Calculated properties

According to r2SCAN, SrCa2Zn9 (space group R-3m) has a heat of formation of -0.27 eV/atom.
At the r2SCAN+rVV10 level, TlIn2GaBr4 (space group P2/m) shows a heat of formation of -0.67 eV/atom.
At the r2SCAN level, Na2LiAsS4 (space group I-42m) shows a heat of formation of -0.92 eV/atom.
At the r2SCAN level, Rb2YPuO6 (space group Fm-3m) shows a heat of formation of -2.71 eV/atom.
At the r2SCAN level, Sr2PdGa4Ge3 (space group P-4m2) shows a heat of formation of -0.46 eV/atom.
At the r2SCAN level, Li2CmMo4PoO16 (space group P-4) shows a heat of formation of -2.20 eV/atom.
At the r2SCAN+rVV10 level, C6H13HgNO2Se (space group P21) shows a heat of formation of -0.27 eV/atom.
At the r2SCAN+rVV10 level, LiSc2PaSe6 (space group R3) shows a heat of formation of -1.69 eV/atom.
According to r2SCAN+rVV10, RbNa3Ca4Br12 (space group Im-3) has a heat of formation of -2.10 eV/atom.
According to r2SCAN, Fe2RhSn (space group F-43m) has a heat of formation of -0.14 eV/atom.
According to r2SCAN, Ca6RhPd5 (space group Cmmm) has a heat of formation of -0.59 eV/atom.
At the r2SCAN+rVV10 level, Tl3TbBi2Te6 (space group C2/m) shows a heat of formation of -0.64 eV/atom.
According to r2SCAN+U, K4CaPu3O12 (space group Im-3m) has a heat of formation of -2.63 eV/atom.
According to r2SCAN, Tl2B4O7 (space group P-1) has a heat of formation of -2.23 eV/atom.
At the r2SCAN level, MgMn2Se3 (space group Immm) shows a heat of formation of -1.08 eV/atom.
According to r2SCAN, Ba2Au3In4Sb (space group P-4m2) has a heat of formation of -0.63 eV/atom.